{"compound": "orthorhombic AgCs2NbTe4", "space_group": "Fddd", "method": "r2SCAN+rVV10", "theoretical smallest valence-to-conduction band separation at the same k-point [eV]": 1.64}
{"compound": "Mg4ZrN4", "space_group": "P-1", "method": "DFT-HSE06", "theoretical smallest valence-to-conduction band separation at the same k-point [eV]": 2.56, "theoretical band-gap energy (incl. SOC) [eV]": 2.43, "mass density [g/cm3]": 3.54, "formation energy ΔE_cp relative to the most competing phases [meV atom⁻¹]": 117}
{"compound": "orthorhombic CaGeSr", "space_group": "Pnma", "method": "r2SCAN+rVV10", "theoretical smallest valence-to-conduction band separation at the same k-point [eV]": 0.73}
{"compound": "Sr3SbAs", "space_group": "P21/c", "method": "DFT-HSE06", "theoretical smallest valence-to-conduction band separation at the same k-point [eV]": 1.13, "theoretical band-gap energy (incl. SOC) [eV]": 1.10}